Calculated properties

crystal, system, functional, remark, activation energy for molecular desorption from the Arrhenius equation at 250 °C [eV], log10 of the molecular desorption rate constant in s⁻¹ at 150 °C, log10 of the molecular desorption rate constant in s⁻¹ at 250 °C, log10 of the molecular desorption rate constant in s⁻¹ at 350 °C
OH-terminated amorphous HfO2 (6.7 OH nm⁻²), "(cyclopentadienyl)indium adsorbed on a full inhibitor layer of (dimethylamino)trimethylsilane (bound by SiMe3(NMe2) + H* → SiC3H9* + C2H7N; 2.5 per nm²), less one molecule per cell,, 1.19 nm² supercell", transition-state theory on ωB97M-V//r2SCAN+rVV10, not checked against measurements; one patch of a glass that a learned potential made; with estimated vibrations, 0.74, 7.3, 9.0, 10.1